First-principles data

tetragonal LaIr<sub>2</sub>SnAs [P4/nmm], 119Sn Mössbauer spectroscopy by r2SCAN → tin isomer shift referenced to SnO<sub>2</sub> or CaSnO<sub>3</sub> 1.52 mm/s, quadrupole splitting ΔE<sub>Q</sub> of Sn 0.41 mm/s, principal EFG component V<sub>zz</sub> at the Sn site -4.89 ×10²¹ V/m², Sn quadrupolar asymmetry parameter η<sub>Q</sub> 0.00
hexagonal Y<sub>3</sub>IrGa<sub>3</sub>Sn<sub>2</sub> [P-62m], 119Sn Mössbauer spectroscopy by r2SCAN → tin isomer shift referenced to SnO<sub>2</sub> or CaSnO<sub>3</sub> 1.82 mm/s, quadrupole splitting ΔE<sub>Q</sub> of Sn 1.49 mm/s, principal EFG component V<sub>zz</sub> at the Sn site -18.0 ×10²¹ V/m², Sn quadrupolar asymmetry parameter η<sub>Q</sub> 0.00
monoclinic Ca<sub>8</sub>Ag<sub>2</sub>Sn [C2/m], 119Sn Mössbauer spectroscopy by r2SCAN → tin isomer shift referenced to SnO<sub>2</sub> or CaSnO<sub>3</sub> 1.89 mm/s, quadrupole splitting ΔE<sub>Q</sub> of Sn -0.80 mm/s, principal EFG component V<sub>zz</sub> at the Sn site 9.25 ×10²¹ V/m², Sn quadrupolar asymmetry parameter η<sub>Q</sub> 0.49
monoclinic PbSn(AsO<sub>4</sub>)<sub>2</sub> [C2/m], 119Sn Mössbauer spectroscopy by r2SCAN → tin isomer shift referenced to SnO<sub>2</sub> or CaSnO<sub>3</sub> -0.05 mm/s, quadrupole splitting ΔE<sub>Q</sub> of Sn 0.51 mm/s, principal EFG component V<sub>zz</sub> at the Sn site -6.13 ×10²¹ V/m², Sn quadrupolar asymmetry parameter η<sub>Q</sub> 0.09
tetragonal Pt<sub>6</sub>SnTe<sub>2</sub> [I4mm], 119Sn Mössbauer spectroscopy by r2SCAN → tin isomer shift referenced to SnO<sub>2</sub> or CaSnO<sub>3</sub> 1.26 mm/s, quadrupole splitting ΔE<sub>Q</sub> of Sn 0.11 mm/s, principal EFG component V<sub>zz</sub> at the Sn site -1.31 ×10²¹ V/m², Sn quadrupolar asymmetry parameter η<sub>Q</sub> 0.00
Ag9Ga2Sn [P4/mmm], 119Sn Mössbauer spectrum by r2SCAN → tin isomer shift referenced to SnO<sub>2</sub> or CaSnO<sub>3</sub> 2.12 mm/s, quadrupole splitting ΔE<sub>Q</sub> of Sn -0.14 mm/s, principal EFG component V<sub>zz</sub> at the Sn site 1.67 ×10²¹ V/m², Sn quadrupolar asymmetry parameter η<sub>Q</sub> 0.00
tetragonal SnVSbO<sub>6</sub> [P4<sub>2</sub>nm], 119Sn Mössbauer spectroscopy by r2SCAN → tin isomer shift referenced to SnO<sub>2</sub> or CaSnO<sub>3</sub> 0.10 mm/s, quadrupole splitting ΔE<sub>Q</sub> of Sn -0.49 mm/s, principal EFG component V<sub>zz</sub> at the Sn site 5.80 ×10²¹ V/m², Sn quadrupolar asymmetry parameter η<sub>Q</sub> 0.30
rhombohedral La<sub>3</sub>Pt<sub>8</sub>Sn [R3m], 119Sn Mössbauer spectroscopy by r2SCAN → tin isomer shift referenced to SnO<sub>2</sub> or CaSnO<sub>3</sub> 2.39 mm/s, quadrupole splitting ΔE<sub>Q</sub> of Sn 0.17 mm/s, principal EFG component V<sub>zz</sub> at the Sn site -2.02 ×10²¹ V/m², Sn quadrupolar asymmetry parameter η<sub>Q</sub> 0.00
CdSnSbAs [Cc], 119Sn Mössbauer spectrum by r²SCAN+rVV10 → tin isomer shift referenced to SnO<sub>2</sub> or CaSnO<sub>3</sub> 1.90 mm/s, quadrupole splitting ΔE<sub>Q</sub> of Sn 0.09 mm/s, principal EFG component V<sub>zz</sub> at the Sn site -0.98 ×10²¹ V/m², Sn quadrupolar asymmetry parameter η<sub>Q</sub> 0.84
monoclinic Y<sub>6</sub>Sn<sub>2</sub>SbSe<sub>3</sub> [C2/m], 119Sn Mössbauer spectroscopy by r²SCAN+rVV10 → tin isomer shift referenced to SnO<sub>2</sub> or CaSnO<sub>3</sub> 1.88 mm/s, quadrupole splitting ΔE<sub>Q</sub> of Sn -0.03 mm/s
hexagonal BaSnSeS [P6<sub>3</sub>mc], 119Sn Mössbauer spectroscopy by r²SCAN+rVV10 → tin isomer shift referenced to SnO<sub>2</sub> or CaSnO<sub>3</sub> 3.26 mm/s, quadrupole splitting ΔE<sub>Q</sub> of Sn 1.53 mm/s, principal EFG component V<sub>zz</sub> at the Sn site -18.5 ×10²¹ V/m², Sn quadrupolar asymmetry parameter η<sub>Q</sub> 0.00
GaNpSn2Br8 [P2/m], 119Sn Mössbauer spectrum by r2SCAN → tin isomer shift referenced to SnO<sub>2</sub> or CaSnO<sub>3</sub> 4.19 mm/s, quadrupole splitting ΔE<sub>Q</sub> of Sn 0.31 mm/s, principal EFG component V<sub>zz</sub> at the Sn site -3.77 ×10²¹ V/m², Sn quadrupolar asymmetry parameter η<sub>Q</sub> 0.22
monoclinic FrSnSbTe<sub>3</sub> [P2<sub>1</sub>/m], 119Sn Mössbauer spectroscopy by r²SCAN+rVV10 → tin isomer shift referenced to SnO<sub>2</sub> or CaSnO<sub>3</sub> 2.83 mm/s, quadrupole splitting ΔE<sub>Q</sub> of Sn 0.82 mm/s, principal EFG component V<sub>zz</sub> at the Sn site -9.89 ×10²¹ V/m², Sn quadrupolar asymmetry parameter η<sub>Q</sub> 0.06
Y6SnP2S3 [C2/m], 119Sn Mössbauer spectrum by r2SCAN → tin isomer shift referenced to SnO<sub>2</sub> or CaSnO<sub>3</sub> 1.96 mm/s, quadrupole splitting ΔE<sub>Q</sub> of Sn -0.57 mm/s, principal EFG component V<sub>zz</sub> at the Sn site 6.85 ×10²¹ V/m², Sn quadrupolar asymmetry parameter η<sub>Q</sub> 0.25
FeNiO₄Sn [Imma], Sn-119 Moessbauer spectrometry by r2SCAN → tin isomer shift referenced to SnO<sub>2</sub> or CaSnO<sub>3</sub> 0.33 mm/s, quadrupole splitting ΔE<sub>Q</sub> of Sn -0.74 mm/s, principal EFG component V<sub>zz</sub> at the Sn site 7.82 ×10²¹ V/m², Sn quadrupolar asymmetry parameter η<sub>Q</sub> 0.94
orthorhombic Ca<sub>4</sub>Al<sub>3</sub>Sn [Pmm2], 119Sn Mössbauer spectroscopy by r2SCAN → tin isomer shift referenced to SnO<sub>2</sub> or CaSnO<sub>3</sub> 1.85 mm/s, quadrupole splitting ΔE<sub>Q</sub> of Sn 0.40 mm/s, principal EFG component V<sub>zz</sub> at the Sn site -4.69 ×10²¹ V/m², Sn quadrupolar asymmetry parameter η<sub>Q</sub> 0.36